* germanium-doped GaSb (F-43m) with a dopant concentration of 5.5×10²⁰ atoms/cm³ (3.12% of the antimony replaced), periodic array of neutral dopants, at the undoped r2SCAN+rVV10 lattice, no spin-orbit coupling: TASK on r2SCAN geometries (remark: not checked against measurements) energy of the conduction valley at L relative to the band edge (undoped host) 0.225 eV, change on doping in the energy of the conduction valley at L relative to the band edge 0.007 eV, energy of the conduction valley at 0.81 of the way from Γ to X relative to the band edge (undoped host) 0.684 eV, change on doping in the energy of the conduction valley at 0.81 of the way from Γ to X relative to the band edge 0.012 eV